Computed values

Formula & Symmetry & System & Functional & Remark & Result \\
\hline
rock-salt ZrN & Fm-3m & (001) surface, 15.9 Å film & PBE+rVV10L & doubtful: it includes the strain energy of another functional's geometry & surface energy 1.67 J/m2 \\
trigonal GaIn₂PAs₂ & P3m1 & (112̄0) facet, 6.3 Å film & PBEsol & - & ionization energy 5.11 eV \\
orthorhombic molybdenum digermanide & - & - & PBEsol & - & density of states within about 0.4 eV of the Fermi level 0.154 states/eV per atom \\
monoclinic GeSi₂C₂Sn & Cm & (010) facet, 6.9 Å film & optB86b-vdW & - & electron affinity 4.65 eV \\